First-principles data

Task: estimate the r2SCAN result for GdHoCu2O2S2 in P4mm.
Answer: total magnetic moment without the Ho 4f contribution 0.00 μB per formula unit